Simulation summary

Rb<sub>2</sub>VCl<sub>5</sub>Br (I4mm, tetragonal), neutral Br vacancy defect, vs. pure elements, 36 atoms/cell by r2SCAN+D3(BJ) (remark: doubtful: the run may have ended in a false, metastable or unconverged electronic or spin state) => E<sub>f</sub> 0.5 eV
MnAl (P4/mmm, tetragonal) by r2SCAN meta-GGA => N(E) within ~0.4 eV of E<sub>F</sub> 0.503 states/eV per atom, spin polarization around the Fermi energy -45.06 %, maximum site-projected spin moment 2.628 μB; vs measured: MnAl (τ, P4/mmm): ordered moment 1.94 μB (for Mn)